1. Sb adatom on free-standing monolayer 2H-WS$_{2}$: DFT-HSE06 (remark: such sites, shapes and spins missed their lab check) height of the Sb atom above the sheet's outer atomic plane (charge 0) 3.68 Å, Bader charge of the Sb atom (charge 0) 0.03 e, net spin moment (charge -1) 0.0 μB, distance from the Sb atom to its nearest neighbour, S (charge -1) 2.34 Å, height of the Sb atom above the sheet's outer atomic plane (charge -1) 2.36 Å, Bader charge of the Sb atom (charge -1) -0.03 e